1. Na2AcCmPo4 (P2/m, no. 10): r²SCAN formation energy -1.32 eV per atom
2. Cu2MgSiS4 (Pmn21, no. 31): r²SCAN formation energy -0.85 eV per atom
3. BeTe (P42/mnm, no. 136): r²SCAN formation energy -0.40 eV per atom
4. CeCrFeB6 (Imm2, no. 44): r²SCAN formation energy -0.53 eV per atom